VTaK$_{2}$N$_{4}$ [Pbca, no. 61] by r2SCAN -> G 37 GPa, Young's modulus 93 GPa
CaScAl [I4/mmm] by r2SCAN -> G 24 GPa, Young's modulus 59 GPa
Al$_{2}$YLaO$_{6}$ [Pmn2$_{1}$, no. 31] by r2SCAN -> G 123 GPa, Young's modulus 307 GPa
Ge$_{6}$N$_{7}$ [P6/m, no. 175] by r2SCAN -> G 33 GPa, Young's modulus 83 GPa
MoTiN$_{2}$ [P$\bar{6}$m2, no. 187] by r2SCAN -> G 226 GPa, Young's modulus 550 GPa
RbKNb2O6 [P4/mmm] by r2SCAN -> G 29 GPa, Young's modulus 77 GPa
SnZnHgCuLi$_{3}$SiS$_{8}$ [P2, no. 3] by r2SCAN -> G 21 GPa, Young's modulus 56 GPa
Al2GeS2 [P-3m1] by r²SCAN+D4 -> G 22 GPa, Young's modulus 54 GPa
Ga$_{3}$Ti$_{5}$ [P6$_{3}$/mcm, no. 193] by r2SCAN -> G 86 GPa, Young's modulus 211 GPa
Sn$_{8}$AuCo$_{15}$Mn$_{8}$ [F$\bar{4}$3m, no. 216] by r2SCAN -> G 85 GPa, Young's modulus 217 GPa
Ba$_{2}$As [R$\bar{3}$m, no. 166] by vdW-DF-cx -> G 5.5 GPa, Young's modulus 14.3 GPa
lanthanum iron garnet (Fe$_{5}$La$_{3}$O$_{12}$) by r²SCAN+U -> G 69 GPa, Young's modulus 179 GPa
Pt$_{8}$Ba$_{2}$Rb [Cm, no. 8] by r2SCAN -> G 52 GPa, Young's modulus 136 GPa
Zn$_{6}$Ba$_{5}$Li$_{5}$K$_{5}$Rb$_{2}$GeF$_{36}$ [Cm, no. 8] by r2SCAN -> G 29 GPa, Young's modulus 76 GPa
Cd$_{4}$Ca$_{13}$O$_{17}$ [P4/mmm, no. 123] by r2SCAN -> G 63 GPa, Young's modulus 157 GPa
Ca3Lu2O6 [P-3m1] by r2SCAN -> G 65 GPa, Young's modulus 168 GPa